Computed values

We ran r²SCAN on a Ga dangling bond (backed by three N) with added OH near the interface of SiO2 on the polar faces of GaN (0.7 Å into the GaN from interface 1, the Ga face, (0001), of GaN against SiO2) (remark: one site in one model; the site was built around H, so may be tight; a lower structure may be missing; the defect moves or rebonds away from this site; not checked against measurements) and found that its passivation reaction energy (negative if exothermic) exchanging atoms with O2 molecules and H2 molecules (Fermi level at mid-gap of GaN) is -3.68 eV and its passivation reaction energy (negative if exothermic) from H2O, releasing 1/2 H2 (Fermi level at mid-gap of GaN) is -1.20 eV.

When S at the coincidence-site interface joining Mo(110) to TiN(001) (one solute atom per 0.84 nm², matched at 12:10 surface cells, rotated by 26.2°, TiN strained by -1.9% and -4.1%) is calculated with RPBE (remark: the same calculation in r2SCAN missed its lab check; an idealized interface, with no sites tried inside the TiN; the fracture surfaces are metastable), the Rice-Wang change in the work of separation per solute atom (negative if embrittling) (solute on the Mo fracture surface) is -1.61 eV.

We ran LAK + Boltzmann transport with a constant mean free path on MgNi₂Sn (Fm-3m) (r2SCAN structure) (remark: the same calculation in r2SCAN missed its lab check) and found that its ordinary weak-field Hall coefficient at 295 K (negative if electron-like) is 0.669 ×10⁻¹⁰ m³/C.

We ran ωB97M-V/SMD//B3LYP-D4 on the aqueous process yielding SiF₂(OH)(OC(O)(CH₃)) + SiH₃(OH) from CH₃COOH + SiF₂(OH)(OSiH₃) (undissociated molecules at 1 mol/L in pure water, no explicit solvent) (remark: checked against only a few measurements) and found that its Gibbs energy of reaction at 25 °C is 34.5 kJ/mol and its electronic energy of reaction is 35.3 kJ/mol.

When In(CH3)3/Cu(100) (clean surface) (coverage 0.99 per nm², reacted: split into InCH3 (on Cu) and 2 × CH3 (on Cu), 2 In-C bonds opened) is calculated with vdW-DF2 (remark: the same calculation in r2SCAN+rVV10 missed its lab check), the reactive adsorption energy from the gas (negative if exothermic) is -0.50 eV.

We ran DD-RSH-CAM on Ag on Hf's site in monoclinic HfO2 (P21/c) and found that its emission width at 300 K (hole capture at charge -3) is 0.71 eV.

We ran r2SCAN+rVV10 on the reaction O-[C4H12NSi]* + HfCp(NMe2)3 → O-Hf(C5H5)(NMe2)2* + [C4H12NSi]NMe2 (HfCp(NMe2)3 = (cyclopentadienyl)tris(dimethylamido)hafnium) at a full inhibitor layer of bis(dimethylamino)dimethylsilane (bound by SiMe2(NMe2)2 + H* → SiC4H12N* + C2H7N; 2.1 per nm²) on a-SiO₂ slab with 4.1 surface OH per nm² (1.45 nm² cell) (remark: not checked against measurements; an unconfirmed saddle; one patch of a glass that a learned potential made; the slab has a lower form) and found that its transition-state energy (relative to the separated reactants) is 1.56 eV and its activation barrier (from the adsorbed state) is 2.35 eV.

We ran r2SCAN+rVV10 on Ti_1 on monolayer MoS₂ (remark: this method missed its lab check on barriers; the adatom is metastable, as it's lower once it enters or rearranges the surface; it may sink or react before it hops; functionals disagree on its spin) and found that its hopping diffusion barrier in the easiest direction is 0.457 eV.

We ran transition-state theory on rev-vdW-DF2//r2SCAN+rVV10 on the reaction [C4H9S]* + MoCl5 → Cl* + [C4H9S]MoCl4 at a full inhibitor layer of butanethiol (bound by BuSH → C4H9S* + H*; 5.1 per nm²) on bare C54-TiSi2(001) (1.57 nm² cell, gas at 10 Pa) (remark: not checked against measurements; each molecule is taken to wait as the bound ion; from a constrained structure, not a true saddle; other bonds change too; the adsorbed precursor is ionized, so this holds only at about one per cell; the slab has a lower form; with estimated vibrations) and found that its Arrhenius activation energy of the reaction from the adsorbed state (400 °C) is 1.61 eV and its log10 of the rate constant of the reaction from the adsorbed state in s⁻¹ (400 °C) is -1.3.

We ran HSE06 on r2SCAN+rVV10 geometries on a rutile TiO₂/SnO₂ (101) superlattice (1 and 1 cation planes in turn, stress-free) (remark: not checked against measurements) and found that its energy relative to 0.5 rutile TiO2 + 0.5 rutile SnO2 is 114.2 meV per formula unit.

When the Ge-H pair (Ge_Si–Hᵢ) in Si (net spin 0 μB at charge +1 and 1 μB at charge 0) is calculated with HSE (remark: one charge is never the lowest (negative U)), the mass-weighted displacement ΔQ between the charge states (+1/0) is 0.68 amu^½ Å and the largest displacement of an atom between the charge states (+1/0) is 0.06 Å.

We ran r2SCAN+rVV10 on (Al, F) co-doped rutile TiO₂ with 1 Al replacing Ti and 1 F replacing O in 8 formula units (lowest arrangement found, (110) film clamped to the lattice of SnO2, space group P1) (remark: not checked against measurements) and found that its strain energy relative to the stress-free cell is 304.2 meV per formula unit, its mean in-plane stress (positive if tensile) is 18.0 GPa, its strain imposed on the film's plane through the basal lattice constant (positive if tensile) is 3.86 % and its strain imposed on the film's plane through lattice constant c (positive if tensile) is 8.76 %.

When the gas-phase dissociation MgCpH⁻ → MgCp + H⁻ is calculated with ωB97M-V//ωB97X-D3(BJ) (remark: not checked against measurements; more diffuse functions might bind the anion more; the ion is at best metastable), the dissociation energy at 0 K is 2.10 eV.

We ran transition-state theory on ωB97M(2)//PBE0-D3(BJ) on the gas-phase reaction Se(OiPr)2 + H2O → Se(OH)(OiPr) + iPrOH (remark: not checked against measurements; the barrier from the reactants' complex may be much higher) and found that its log10 of the rate per molecule in s⁻¹ under 100 Pa of the co-reactant (200 °C) is -11.5, its log10 of the rate per molecule in s⁻¹ under 100 Pa of the co-reactant (300 °C) is -9.1 and its log10 of the rate per molecule in s⁻¹ under 100 Pa of the co-reactant (400 °C) is -7.4.

We ran r2SCAN+rVV10 on the reaction C6H6N* + H2 → aniline + H* at a full inhibitor layer of aniline (bound by aniline → C6H6N* + ½ H2; 2.0 per nm²) on clean (0001) surface of cobalt (1.47 nm² cell) (remark: this method missed its lab check on layers' densities and losses) and found that its transition-state energy (relative to the separated reactants) is 0.36 eV, its largest barrier from a minimum on the path itself is 0.35 eV, its reaction energy (from the separated reactants to the adsorbed products) is -0.85 eV, its reaction energy (from the separated reactants to the separated products) is 0.44 eV and its desorption energy of the gaseous product is 1.29 eV.

When Al(C2H5)Cl2 adsorbed on Al/Sc-terminated Al3Sc(111) is calculated with detailed balance with unit sticking on r2SCAN+rVV10//rev-vdW-DF2 (remark: the same calculation in rev-vdW-DF2 missed its lab check on binding energies), the log10 of the desorption rate constant in s⁻¹ (200 °C) is -1.9, the log10 of the desorption rate constant in s⁻¹ (300 °C) is 1.4 and the log10 of the desorption rate constant in s⁻¹ (400 °C) is 3.7.

When the reaction Mo(cyclo[CCHCHCHCHCH])* → Mo* + cyclo[CCHCHCHCHCH]* on Mo/N-terminated β-Mo2N(001) is calculated with RPBE//rev-vdW-DF2, the activation barrier from the adsorbed reactant is 1.37 eV.

When an N atom (in C4H12N2Ti; bonded to 2 C and Ti, and to Ru of the surface) of the adsorbed product of the step Ti(NMe2)3* → Ti(NMe2)2* + NMe2* (earlier: Ti(NMe2)4 dissociates at its bond to NMe2) on pristine ruthenium (0001) substrate (coverage 0.99 per nm²) is calculated with PBEsol ΔSCF on r2SCAN+rVV10 geometries (remark: not checked against measurements; the product may have lower forms), the core-level N 1s binding-energy shift (relative to N bonded to 2 C and Ti in gaseous Ti(NMe2)4, after adding the adsorbate-free surface's work function) is 0.69 eV.

We ran r2SCAN-D4//PBE0-D3(BJ) on the gas-phase reaction AsH2(OMe) → AsH3 + HCHO (remark: not checked against measurements) and found that its reaction enthalpy at 298 K is 67.5 kJ/mol.

When gaseous VOCl2 (name: dichlorooxovanadium) is calculated with binary-encounter-Bethe (BEB) theory on Hartree-Fock orbitals with an ωB97M-V threshold (remark: not checked against measurements; its ionization threshold is unsure; Hartree-Fock's electronic state may differ from DFT's), the electron-impact ionization rate coefficient (Maxwellian electrons, kT = 2 eV) is 1.4e-16 m³/s, the electron-impact ionization rate coefficient (Maxwellian electrons, kT = 3 eV) is 1.4e-15 m³/s, the electron-impact ionization rate coefficient (Maxwellian electrons, kT = 5 eV) is 1.1e-14 m³/s and the electron-impact ionization rate coefficient (Maxwellian electrons, kT = 10 eV) is 6.4e-14 m³/s.

We ran r2SCAN-D4//ωB97X-D3(BJ) on the gas-phase dissociation CrO2H(OiPr) → CrO2(OiPr) + H (remark: not checked against measurements; the double hybrid and the other functionals disagree) and found that its bond dissociation energy at 0 K is 2.46 eV.

When N at the O position in HfSiO₄ (I4₁/amd) (charge 0, spin 1/2, about Cs symmetry, nucleus: Hf with 7 O at 2.11 to 2.31 Å and 1 N at 2.27 Å, 2.27 Å from the atom with the most spin) is calculated with PBEsol on HSE06 geometries, the net spin on the atom (in its Voronoi cell) is -0.009 electrons.

We ran r²SCAN on the N-O pair (N_C–Oᵢ) in 4H-SiC (P6₃mc) (4H polytype, charge -1, Cs symmetry) (remark: further local modes may be missing) and found that its mean distance from O to 2 Si neighbours (for the defect's O) is 1.682 Å, its mean distance from N to 2 Si neighbours (for the defect's N) is 1.770 Å and its net spin moment is 0 μB.

When Si₃H₈ on the mixed cobalt/silicon-terminated CoSi (100) surface is calculated with optB88-vdW//rev-vdW-DF2 (remark: the same calculation in rev-vdW-DF2 missed its lab check; an adsorbate has partly split; some starts fell apart, so it may be short-lived), the adsorption energy (negative if bound) is -3.15 eV and the formation energy (against SiH4(g) and H2(g)) is -2.96 eV.